Computed values

Sc₄Hf₃TaN₈ [No. 166] / HSEsol / near-Fermi-level density of states (DOS, window half-width ≈ 0.4 eV) 0.209 states/eV per atom
CaLa₂AgAu₅ [No. 38] / PBEsol / near-Fermi-level density of states (DOS, window half-width ≈ 0.4 eV) 0.628 states/eV per atom / Hill-averaged shear modulus G_H 14.86 GPa / isotropic Young's modulus in the Voigt–Reuss–Hill (VRH) scheme 41.71 GPa / maximum zone-centre vibrational frequency of the computational cell 169.3 cm-1 / enthalpy of mixing ΔH_mix from the P6/mmm end members CaLa₂Ag₆ and CaLa₂Au₆ -12.26 meV per atom / Poisson's ratio (Hill) 0.404
RuO2 [Pa-3], Se substituting for Ru, 1 in 8 / PBEsol / near-Fermi-level density of states (DOS, window half-width ≈ 0.4 eV) 0.539 states/eV per atom
Rb2LaOsO6 [Fm-3m], Ba substituting for La, 1 in 4 / LDA / near-Fermi-level density of states (DOS, window half-width ≈ 0.4 eV) 0.391 states/eV per atom
Zr₂V₃Ir [No. 166] / r²SCAN (remark: doubtful: the average over energy may be far from the value at the Fermi level itself, and can even change the other way) / near-Fermi-level density of states (DOS, window half-width ≈ 0.4 eV) 0.763 states/eV per atom
In₁₂SnBi₃ [No. 123], In_{Bi}× (site 2 of 2), 32-atom cell / PBEsol (remark: doubtful) / near-Fermi-level density of states (DOS, window half-width ≈ 0.4 eV) 0.465 states/eV per atom
Sc₃Zn₂Ga [No. 164] / HSE06 / near-Fermi-level density of states (DOS, window half-width ≈ 0.4 eV) 0.491 states/eV per atom
Ta₃B₂ [No. 127], Ga_{B}, 12.5% Ga / r²SCAN (remark: doubtful: the average over energy may be far from the value at the Fermi level itself, and can even change the other way) / near-Fermi-level density of states (DOS, window half-width ≈ 0.4 eV) 0.279 states/eV per atom
Sc₂Rh₅P₂ [No. 123], V_{P}×, 36-atom cell / optB88-vdW / near-Fermi-level density of states (DOS, window half-width ≈ 0.4 eV) 0.602 states/eV per atom
Ti₅MnIr₆ [No. 71], V_{Ir}× (13-fold site), 24-atom cell / r²SCAN / near-Fermi-level density of states (DOS, window half-width ≈ 0.4 eV) 0.647 states/eV per atom / spin polarisation of the electronic states near the Fermi level -19.28 % / net spin magnetic moment per cell 4.138 μ_B / largest atomic spin magnetic moment 3.363 μ_B
BaCuSn [P-6m2], neutral Ba vacancy, 24-atom cell / PBEsol / near-Fermi-level density of states (DOS, window half-width ≈ 0.4 eV) 0.780 states/eV per atom
La₂Rh₃Zn [No. 166], La_{Rh}×, 24-atom cell / HSE06 / near-Fermi-level density of states (DOS, window half-width ≈ 0.4 eV) 0.444 states/eV per atom
manganese monoselenide [No. 166], Sb_{Se} (site 1 of 2), 1 in 12 / r²SCAN-L (remark: not the ground state) / near-Fermi-level density of states (DOS, window half-width ≈ 0.4 eV) 0.536 states/eV per atom / spin polarisation of the electronic states near the Fermi level 3.47 % / net spin magnetic moment per cell 51.07 μ_B / largest atomic spin magnetic moment 4.094 μ_B
A15 V₃Co, Hf_{V}, 1 in 24 / PBEsol / near-Fermi-level density of states (DOS, window half-width ≈ 0.4 eV) 1.006 states/eV per atom
AgAl [No. 156], Au_{Ag} (site 3 of 3), 8.33% Au / r²SCAN / near-Fermi-level density of states (DOS, window half-width ≈ 0.4 eV) 0.266 states/eV per atom
Au₄InSnSb₂ [No. 139], Ag_{Au} (next to 2 In, 2 Sb and 2 Sn), 1 in 16 / HSE06 / near-Fermi-level density of states (DOS, window half-width ≈ 0.4 eV) 0.415 states/eV per atom
MgZr₃ [No. 123], V_{Zr}× (next to 4 Mg and 8 Zr), 36-atom cell / PBEsol / near-Fermi-level density of states (DOS, window half-width ≈ 0.4 eV) 1.002 states/eV per atom
Nb₂AsP [No. 8] / LAK / near-Fermi-level density of states (DOS, window half-width ≈ 0.4 eV) 0.232 states/eV per atom
molybdenum diarsenide [No. 12], Ca_{Mo}, 8.33% Ca / PBEsol / near-Fermi-level density of states (DOS, window half-width ≈ 0.4 eV) 0.389 states/eV per atom
L12 PdCu₃ / r²SCAN+SOC / near-Fermi-level density of states (DOS, window half-width ≈ 0.4 eV) 0.352 states/eV per atom
IrIn₃ [No. 136], Hg_{In} (2-fold site), 1 in 24 / r²SCAN / near-Fermi-level density of states (DOS, window half-width ≈ 0.4 eV) 0.307 states/eV per atom
TiPt₇ [No. 12] / mBEEF / near-Fermi-level density of states (DOS, window half-width ≈ 0.4 eV) 0.806 states/eV per atom
Zr₃GaN [No. 63] / HSE06 / near-Fermi-level density of states (DOS, window half-width ≈ 0.4 eV) 0.420 states/eV per atom
1T-titanium(IV) selenide, Lu_{Ti}, 25% Lu / PBEsol / near-Fermi-level density of states (DOS, window half-width ≈ 0.4 eV) 0.295 states/eV per atom
Cu2Al5 [R-3m] / PBEsol / near-Fermi-level density of states (DOS, window half-width ≈ 0.4 eV) 0.352 states/eV per atom
metallic silver [No. 225], In_{Ag}, 1 in 27 / r²SCAN+D3(BJ) (remark: doubtful) / near-Fermi-level density of states (DOS, window half-width ≈ 0.4 eV) 0.304 states/eV per atom
Mg5Rh6Te [Cmmm] / PBEsol / near-Fermi-level density of states (DOS, window half-width ≈ 0.4 eV) 0.294 states/eV per atom / Hill-averaged shear modulus G_H 80.38 GPa / isotropic Young's modulus in the Voigt–Reuss–Hill (VRH) scheme 202.4 GPa / Poisson's ratio (Hill) 0.259 / polycrystalline longitudinal sound velocity 5.537 km s⁻¹ / polycrystalline transverse sound velocity 3.156 km s⁻¹
Mo₃VSe₈ [No. 187], v_{Mo}× (site 2 of 2), 36-atom cell / rVV10 / near-Fermi-level density of states (DOS, window half-width ≈ 0.4 eV) 0.441 states/eV per atom / spin polarisation of the electronic states near the Fermi level -8.91 % / largest atomic spin magnetic moment 0.897 μ_B
ZrSnTe₄, freestanding sheet / LDA / near-Fermi-level density of states (DOS, window half-width ≈ 0.4 eV) 0.486 states/eV per atom
SrLa₂Ag₂Al₇ [No. 12], La_{Ag}×, 36-atom cell / r²SCAN / near-Fermi-level density of states (DOS, window half-width ≈ 0.4 eV) 0.418 states/eV per atom
Co6AlGe [P4/mmm], neutral Co-on-Ge antisite, 32-atom cell / r²SCAN / near-Fermi-level density of states (DOS, window half-width ≈ 0.4 eV) 0.732 states/eV per atom / spin polarisation of the electronic states near the Fermi level -57.70 % / net spin magnetic moment per cell 41.01 μ_B / largest atomic spin magnetic moment 2.130 μ_B
LaGa₃Al [No. 107], La_{Al}×, 25-atom cell / HSE12s / near-Fermi-level density of states (DOS, window half-width ≈ 0.4 eV) 0.364 states/eV per atom